PBEsol gives WMoSiGe3 (Cm) a frequency of the lowest Γ-point optical mode (negative values denote imaginary frequencies) of 125.7 cm⁻¹.
PBEsol gives an atomically thin sheet of ordered WS1.5Te0.5 (remark: doubtful) an ionization potential of 5.9 eV.
HSE06 predicts that a Hf-for-Nb substitution in ordered Ta0.5Nb0.5C (P4/nmm) (1/8 substitution) has a density of states within about 0.4 eV of the Fermi energy of 0.268 states/eV per atom.
PBEsol predicts that Zn5AuCa6(010) surface (Cmmm) (film thickness 15.3 Å) has a density of states within about 0.2 eV of the Fermi energy of 0.764 states/eV per atom.